Computed values

| Compound | Space group | Case | Method | Remark | Result |
|---|---|---|---|---|---|
| LiSc2TaO6 | R3 | neutral Sc vacancy (site 2 of 2), 70-atom cell | r²SCAN | - | net spin moment of the cell 1 μB; largest spin moment on one atom 0.765 μB |
| GeSi<sub>3</sub>C | R3m | Ga incorporated on the Si sublattice (Ga<sub>Si</sub>) (site 3 of 6), 1/18 substitution | r²SCAN+rVV10 | - | substitution energy 0.6 eV |
| Cs<sub>4</sub>Sb<sub>2</sub>O<sub>5</sub> | Cm | - | SCAN+rVV10 | - | electron effective mass 1.04 m_e |
| NbRhPtPd | I-4m2 | Ir incorporated on the Rh sublattice (Ir<sub>Rh</sub>), doped with 11.1% iridium | HSE | - | density of states within about 0.4 eV of the Fermi level 0.446 states/eV per atom |
| Ta<sub>2</sub>RuN<sub>3</sub> (10-10) | P-62m | 8.9 Å thick film | r²SCAN | - | density of states within about 0.2 eV of the Fermi level 0.596 states/eV per atom |
| cobalt arsenic sulfide (010) | Pmn2<sub>1</sub> | 13.6 Å thick film | r²SCAN+SOC | - | density of states within about 0.2 eV of the Fermi level 0.174 states/eV per atom |
| B5N3P2 | Imm2 | Zn substituting for B (next to 4 N), 1 in 35 | TM | doubtful: it includes the strain energy of another functional's geometry | substitution energy 1.2 eV |
| In2BiSbTe4 | P2/m | neutral Te vacancy (next to 1 Bi, 3 In and 2 Sb), 32-atom cell | HSE | - | calculated gap between filled and empty levels 0.000 eV |
| RhPt<sub>8</sub> | I4/mmm | - | r²SCAN+SOC | - | calculated band gap 0.0 eV |
| TiCu<sub>2</sub>Al | P4mm | neutral vacant Al site (Va<sub>Al</sub>) (site 2 of 3), relative to the pure elements, supercell of 48 atoms | SevenNet-l3i5 (machine-learned potential) | - | formation energy 0.8 eV |
| K<sub>3</sub>NbSe<sub>2</sub>Te<sub>2</sub> | Fmm2 | neutral Te on the Se site (Te<sub>Se</sub>), supercell of 32 atoms | PBE0 | - | calculated widest gap near the Fermi level 2.566 eV; calculated gap between filled and empty levels 2.566 eV |
| PtNi3Si5 | P3m1 | - | r²SCAN+SOC | - | density of states within about 0.4 eV of the Fermi level 0.277 states/eV per atom |
| Bi2S2Te | R3m | Ti substituting for Bi (next to 3 S and 3 Te), 1 in 14 | vdW-DF2 | doubtful: the moment doesn't fit the electron count, so bands are partly filled on this k-mesh | net spin moment of the cell 0.500 μB; largest spin moment on one atom 0.360 μB |
| Ti<sub>2</sub>WAl | P4/mmm | Zn incorporated on the Al sublattice (Zn<sub>Al</sub>), 1/8 substitution | HSE | - | density of states within about 0.4 eV of the Fermi level 0.453 states/eV per atom |
| Mn<sub>3</sub>Ge (10-11) | P6<sub>3</sub>/mmc | 15.0 Å thick film | HSE | - | magnetic moment 2.6 μB/atom |
| Zr2Ni4GaSb | P-3m1 | (10-10) surface, 7.1 Å film | GGA-PBEsol | - | density of states within about 0.2 eV of the Fermi level 0.790 states/eV per atom |